DFT results

Formula	System	Functional	Remark	Energy relative to AbCaB CbAcB stacking [meV per unit cell]	Interlayer spacing between the facing atomic planes [Å]
antiparallel bilayer of Bi2SeTe2 in AbCaB BaCbA stacking	atomic planes listed from the bottom, A/B/C for anions and a/b/c for cations	optB86b-vdW	not checked against measurements; sensitive to the choice of valence shells	135.39	3.902